According to r2SCAN+rVV10, ordered W0.25Mo0.75S1.5Se0.5 in No. 44 (at 2 GPa) has a computed min. direct gap of 1.243 eV. At the DD-PBE0 level, Ca3MgMo4O16 in No. 5 shows a computed min. direct gap of 4.673 eV. At the HSE06 hybrid DFT level, Cd3BeS2Te2 in No. 25 shows a computed min. direct gap of 1.568 eV. In experiments on Sc2Se3 (Fddd), the band gap is 2.13 eV. At the HSE06 hybrid DFT level, Sc2Se3 (scandium(III) selenide) in No. 62 shows a computed min. direct gap of 0.944 eV and an optical transition energy (median) of 4.357 eV.